Relaxed structures from a DFT study of Ru(Me-amd)2(CO)2 adsorbed on Ru(0001) precovered with 1.9 Me-amd per nm²

They can include metastable forms and reference structures, such as a clean host or a free molecule. Learned potentials proposed many of the starting structures, and made any amorphous part.

A slab (C22H45N10O2Ru101), relaxed in rev-vdW-DF2 with the first 50 atoms held:
180
Lattice="13.5531 0 0 -6.7765 11.7373 0 0 0 27.5" pbc="T T F"
Ru 0 1.565 6
Ru 2.711 1.565 6
Ru 5.421 1.565 6
Ru 8.132 1.565 6
Ru 10.842 1.565 6
Ru -1.355 3.912 6
Ru 1.355 3.912 6
Ru 4.066 3.912 6
Ru 6.777 3.912 6
Ru 9.487 3.912 6
Ru -2.711 6.26 6
Ru 0 6.26 6
Ru 2.711 6.26 6
Ru 5.421 6.26 6
Ru 8.132 6.26 6
Ru -4.066 8.607 6
Ru -1.355 8.607 6
Ru 1.355 8.607 6
Ru 4.066 8.607 6
Ru 6.776 8.607 6
Ru -5.421 10.955 6
Ru -2.711 10.955 6
Ru 0 10.955 6
Ru 2.711 10.955 6
Ru 5.421 10.955 6
Ru 1.355 0.782 8.138
Ru 4.066 0.782 8.138
Ru 6.777 0.782 8.138
Ru 9.487 0.782 8.138
Ru 12.198 0.782 8.138
Ru 0 3.13 8.138
Ru 2.711 3.13 8.138
Ru 5.421 3.13 8.138
Ru 8.132 3.13 8.138
Ru 10.843 3.13 8.138
Ru -1.355 5.477 8.138
Ru 1.355 5.477 8.138
Ru 4.066 5.477 8.138
Ru 6.777 5.477 8.138
Ru 9.487 5.477 8.138
Ru -2.711 7.825 8.138
Ru 0 7.825 8.138
Ru 2.711 7.825 8.138
Ru 5.421 7.825 8.138
Ru 8.132 7.825 8.138
Ru -4.066 10.172 8.138
Ru -1.355 10.172 8.138
Ru 1.355 10.172 8.138
Ru 4.066 10.172 8.138
Ru 6.777 10.172 8.138
Ru -0.004 1.553 10.275
Ru 2.705 1.563 10.283
Ru 5.415 1.564 10.262
Ru 8.145 1.571 10.28
Ru 10.839 1.577 10.307
Ru -1.374 3.91 10.287
Ru 1.371 3.915 10.258
Ru 4.054 3.916 10.274
Ru 6.786 3.913 10.275
Ru 9.483 3.91 10.316
Ru -2.696 6.238 10.273
Ru -0.005 6.262 10.274
Ru 2.726 6.261 10.269
Ru 5.415 6.257 10.288
Ru 8.138 6.256 10.271
Ru -4.074 8.602 10.268
Ru -1.36 8.608 10.251
Ru 1.361 8.606 10.268
Ru 4.07 8.601 10.274
Ru 6.765 8.609 10.273
Ru -5.418 10.966 10.292
Ru -2.719 10.959 10.265
Ru -0.01 10.964 10.254
Ru 2.716 10.96 10.265
Ru 5.42 10.965 10.256
Ru 6.746 0.765 12.291
Ru 12.2 0.764 12.326
Ru 0.001 3.102 12.291
Ru 2.719 3.146 12.314
Ru 5.402 3.124 12.285
Ru 6.796 5.459 12.304
Ru 8.11 7.832 12.298
Ru 2.695 7.856 12.31
Ru -4.098 10.145 12.328
Ru -1.333 10.187 12.29
Ru 1.356 10.161 12.293
Ru 4.062 10.154 12.31
Ru 6.763 10.172 12.311
Ru 9.477 0.737 12.386
Ru 1.358 0.774 12.417
Ru 4.053 0.778 12.413
Ru 8.099 3.068 12.416
Ru 10.829 3.175 12.448
Ru -1.254 5.481 12.404
Ru 1.347 5.49 12.351
Ru 4.08 5.484 12.424
Ru 9.478 5.492 12.403
Ru 5.418 7.815 12.401
Ru -2.744 7.875 12.392
Ru 0.005 7.863 12.362
N 0.186 5.37 14.167
C -2.976 8.525 14.244
H -0.23 3.256 14.268
N 9.117 0.568 14.448
N 1.547 0.64 14.501
N 3.873 0.675 14.496
N 7.787 2.483 14.463
H 6.447 4.083 14.547
N 4.292 5.611 14.519
N -0.141 7.694 14.473
N 5.385 7.666 14.492
H 3.435 10.519 14.545
H 13.063 0.194 14.617
H 5.944 0.437 14.625
N 10.709 3.499 14.588
N 9.66 5.609 14.567
H 8.409 7.291 14.624
H 6.625 9.346 14.601
H 3.64 3.626 14.677
H -0.147 9.766 14.716
H 11.568 1.614 14.752
Ru -2.048 6.776 14.792
C 0.244 4.083 14.863
O -3.479 9.446 14.857
C 8.32 1.427 15.1
H 1.269 3.771 15.104
H 7.596 5.785 15.091
C 0.066 6.457 15.069
C 2.713 0.613 15.157
C 6.857 3.316 15.222
C 8.539 6.345 15.178
C 4.811 6.663 15.167
C 2.98 11.256 15.232
C 0.354 0.38 15.3
C 5.063 0.376 15.28
C 3.796 4.502 15.33
C 10.149 4.498 15.252
C 5.982 8.747 15.27
C 0.208 8.878 15.261
H 1.305 8.951 15.343
C 11.21 2.406 15.417
H 6.007 2.743 15.615
H 5.225 9.429 15.699
H -1.759 11.093 15.7
H -0.368 4.117 15.778
H 2.837 4.739 15.816
H 2.272 10.705 15.871
H -6.308 11.219 15.932
H 3.788 11.648 15.88
H 0.089 1.232 15.951
H 5.207 1.079 16.117
H 10.427 1.993 16.062
H -1.523 2.714 16.083
H 7.341 3.84 16.066
H 4.507 4.203 16.119
H 6.626 8.377 16.088
H 8.718 6.625 16.23
H 1.861 6.687 16.199
H -0.25 8.871 16.264
C 0.808 6.407 16.384
C 8.019 1.151 16.562
C -2.268 7.164 16.587
H 7.459 0.207 16.662
C 2.725 0.469 16.664
C 4.765 6.734 16.681
C 9.972 4.382 16.752
H 0.79 5.411 16.84
H -3.917 11.146 16.94
H 7.432 1.941 17.035
H 9.294 3.549 16.992
H 4.544 7.757 17.014
H 1.797 0.826 17.12
H 3.552 1.033 17.112
H 8.945 1.023 17.142
H 4.005 6.072 17.104
H 5.738 6.454 17.122
H 0.391 7.108 17.114
H 10.931 4.167 17.244
H 9.572 5.291 17.203
O -2.405 7.484 17.709

A slab (C22H45N10O2Ru101), relaxed in rev-vdW-DF2 with the first 50 atoms held:
180
Lattice="13.5531 0 0 -6.7765 11.7373 0 0 0 35" pbc="T T F"
Ru 0 1.565 6
Ru 2.711 1.565 6
Ru 5.421 1.565 6
Ru 8.132 1.565 6
Ru 10.842 1.565 6
Ru -1.355 3.912 6
Ru 1.355 3.912 6
Ru 4.066 3.912 6
Ru 6.777 3.912 6
Ru 9.487 3.912 6
Ru -2.711 6.26 6
Ru 0 6.26 6
Ru 2.711 6.26 6
Ru 5.421 6.26 6
Ru 8.132 6.26 6
Ru -4.066 8.607 6
Ru -1.355 8.607 6
Ru 1.355 8.607 6
Ru 4.066 8.607 6
Ru 6.776 8.607 6
Ru -5.421 10.955 6
Ru -2.711 10.955 6
Ru 0 10.955 6
Ru 2.711 10.955 6
Ru 5.421 10.955 6
Ru 1.355 0.782 8.138
Ru 4.066 0.782 8.138
Ru 6.777 0.782 8.138
Ru 9.487 0.782 8.138
Ru 12.198 0.782 8.138
Ru 0 3.13 8.138
Ru 2.711 3.13 8.138
Ru 5.421 3.13 8.138
Ru 8.132 3.13 8.138
Ru 10.843 3.13 8.138
Ru -1.355 5.477 8.138
Ru 1.355 5.477 8.138
Ru 4.066 5.477 8.138
Ru 6.777 5.477 8.138
Ru 9.487 5.477 8.138
Ru -2.711 7.825 8.138
Ru 0 7.825 8.138
Ru 2.711 7.825 8.138
Ru 5.421 7.825 8.138
Ru 8.132 7.825 8.138
Ru -4.066 10.172 8.138
Ru -1.355 10.172 8.138
Ru 1.355 10.172 8.138
Ru 4.066 10.172 8.138
Ru 6.777 10.172 8.138
Ru -0.002 1.568 10.277
Ru 2.709 1.567 10.258
Ru 5.419 1.575 10.281
Ru 8.133 1.573 10.27
Ru 10.837 1.567 10.261
Ru -1.353 3.913 10.277
Ru 1.356 3.914 10.276
Ru 4.067 3.91 10.272
Ru 6.775 3.909 10.289
Ru 9.487 3.917 10.276
Ru -2.713 6.263 10.275
Ru 0.002 6.261 10.274
Ru 2.708 6.259 10.282
Ru 5.422 6.264 10.268
Ru 8.13 6.263 10.273
Ru -4.072 8.614 10.283
Ru -1.356 8.605 10.267
Ru 1.355 8.612 10.275
Ru 4.065 8.615 10.277
Ru 6.778 8.611 10.268
Ru 0.002 10.949 10.282
Ru 2.71 10.948 10.284
Ru -5.416 10.952 10.283
Ru -2.716 10.954 10.282
Ru 5.417 10.957 10.276
Ru 1.335 0.804 12.329
Ru 4.071 0.784 12.322
Ru 6.761 0.76 12.312
Ru 9.499 0.813 12.309
Ru 12.214 0.809 12.325
Ru -0.001 3.123 12.345
Ru 2.69 3.133 12.332
Ru 10.867 3.142 12.333
Ru -1.348 5.485 12.342
Ru 1.354 5.48 12.34
Ru 4.051 5.501 12.325
Ru 6.761 5.514 12.316
Ru 9.521 5.479 12.318
Ru -2.671 7.797 12.328
Ru -0.006 7.804 12.334
Ru 2.72 7.772 12.332
Ru 5.406 7.805 12.32
Ru -1.348 10.173 12.322
Ru 6.754 10.207 12.32
Ru 5.43 3.136 12.411
Ru 8.13 3.128 12.412
Ru 8.138 7.832 12.407
Ru -4.069 10.167 12.409
Ru 1.365 10.175 12.407
Ru 4.06 10.182 12.396
N 7.941 3.103 14.49
N 5.613 3.198 14.486
N 8.283 7.945 14.482
N -4.172 9.999 14.487
N 3.901 10.227 14.466
N 1.575 10.301 14.478
H 3.259 0.246 14.628
H 9.972 2.601 14.646
H 3.535 2.949 14.641
H 7.035 6.266 14.634
H 5.942 9.77 14.614
H -0.485 9.976 14.67
C 6.778 3.221 15.146
C -4.653 8.934 15.142
C 2.746 10.376 15.126
C 5.14 10.2 15.242
C 9.162 2.985 15.288
C 4.382 3.256 15.276
C 7.741 6.836 15.264
C 0.35 10.369 15.275
C -3.645 11.106 15.284
H 5.468 11.214 15.541
H 4.163 4.28 15.632
H 8.534 6.136 15.59
H 0.093 11.409 15.555
H 9.502 3.96 15.686
H -2.656 10.875 15.721
H 9.045 2.274 16.126
H 4.408 2.567 16.139
H 7.175 7.18 16.147
H 5.056 9.56 16.138
H -4.337 11.403 16.092
H 0.41 9.748 16.185
C -4.488 8.838 16.644
C 2.766 10.651 16.614
C 6.781 3.397 16.65
H 3.672 11.197 16.899
H 1.902 11.255 16.914
H 7.701 3.886 16.99
H 5.934 4.01 16.975
H -4.355 7.797 16.958
H -3.614 9.403 16.985
H 6.707 2.427 17.171
H 8.182 9.236 17.171
H 2.739 9.716 17.199
H -0.65 3.256 18.675
H -1.958 5.335 19.183
H 11.388 2.896 19.523
C -1.07 2.873 19.618
H -0.753 1.829 19.731
H -1.363 6.776 20.04
C -1.808 5.778 20.181
H -2.801 5.927 20.643
C -0.611 3.7 20.785
N -0.956 4.965 21.003
H 1.286 1.553 21.189
N 0.193 3.282 21.762
O 2.536 6.302 21.933
C 0.613 1.924 21.982
H -0.234 1.215 22.066
C 1.522 5.849 22.27
H 1.168 1.879 22.93
H 10.261 3.736 22.948
Ru -0.055 5.079 22.891
H 11.094 2.194 23.246
C -0.644 6.721 23.542
C 10.867 3.188 23.682
O -1.055 7.751 23.888
N -1.502 3.948 23.977
H 10.24 3.025 24.575
N 0.504 4.298 24.743
C -0.645 3.66 24.956
H 2.55 4.399 25.132
H 12.263 1.756 25.704
C 1.589 4.5 25.66
C -0.944 2.726 26.09
H 1.562 5.514 26.1
H 1.58 3.773 26.488
H -0.065 2.552 26.719
H -1.749 3.13 26.723
